Computed values

1. zinc blende GaN co-doped with 16.7% Mg and 8.33% Nb on the cation sites, stress-free, one quasi-random Ga36Mg8Nb4N48 cell: LDA (remark: not checked against measurements) lattice constant a 4.521 Å
2. polar o-ZrO2 with 3.12% of the cations replaced by Te, stress-free, one quasi-random Zr31TeO64 cell: r2SCAN+rVV10 (remark: not checked against measurements) lattice constant a 5.283 Å, b-axis length 5.068 Å, unit-cell parameter c 5.088 Å
3. Cr3Si-type PtNb3: r2SCAN (remark: the lattice has imaginary phonons at 295 K in one or more functionals) a 5.172 Å [measured: a = 5.153 Å]
4. AlN in the wurtzite structure with 12.5% Mg and 12.5% Hf cation substitution and with doped and dopant-free cation planes alternating along c, stress-free, Al36Mg6Hf6N48 cell: LDA (remark: not checked against measurements) lattice constant a 3.176 Å, unit-cell parameter c 5.019 Å
5. AlN (wurtzite), Mg content 8.33% and Ti content 8.33% of cation sites, (0001) film at -1% biaxial strain, one quasi-random Al40Mg4Ti4N48 cell: r2SCAN+rVV10 (remark: not checked against measurements) lattice constant a 3.116 Å, unit-cell parameter c 5.015 Å
6. perovskite SrTiO3, (111) film at +0.5% biaxial strain, space group Cc, pseudocubic axes a ≤ b ≤ c: PBEsol (remark: not checked against measurements; its symmetry isn't settled) a 3.900 Å, cell length b 3.902 Å, c-axis length 3.902 Å, V/f.u. 59.38 Å^3, average cation–anion–cation bond angle between linked octahedra 170.6 deg, greatest deviation of any interaxial angle from 90° 0.3 deg
7. Pt5HgP (P4/mmm): r2SCAN a 3.936 Å, c-axis length 7.191 Å
8. Ca/Ti co-doped rocksalt GaN with 12.5% Ca and 12.5% Ti on the cation sites, stress-free, one quasi-random Ga36Ca6Ti6N48 cell: LDA (remark: not checked against measurements) lattice constant a 4.360 Å
9. wurtzite GaN with Ca on 8.33% of the cation sites and Ti on 8.33% of the cation sites, (0001) film at -2% biaxial strain, one quasi-random Ga40Ca4Ti4N48 cell: LDA (remark: not checked against measurements) lattice constant a 3.148 Å, unit-cell parameter c 5.237 Å
10. Mg,W-codoped polar orthorhombic ZrO2 (Pca2₁) with 3.12% Mg and 3.12% W on the cation sites, stress-free, one quasi-random Zr30MgWO64 cell: r2SCAN (remark: not checked against measurements) lattice constant a 5.283 Å, b-axis length 5.062 Å, unit-cell parameter c 5.091 Å
11. r-TiO2 (rutile phase), (110) film strained 50% of the way to the lattice of MoO2, space group Imma, the ideal rutile cell's axes a ≤ b: r2SCAN+rVV10 (remark: not checked against measurements) a 4.666 Å, cell length b 4.666 Å, c-axis length 2.866 Å, V/f.u. 31.19 Å^3, greatest deviation of any interaxial angle from 90° 1.2 deg
12. wurtzite AlN containing 16.7 at.% lutetium relative to total cations, stress-free, one quasi-random Al40Lu8N48 cell: r2SCAN+rVV10 (remark: not checked against measurements) lattice constant a 3.207 Å, unit-cell parameter c 5.047 Å